Calculated properties

- δ-WN (P-6m2), +2.25% shear strain between [0001] and [1-100]: PET-OMat-S (machine-learned potential) (remark: without LO-TO splitting) highest-frequency Γ mode without LO–TO splitting 411 1/cm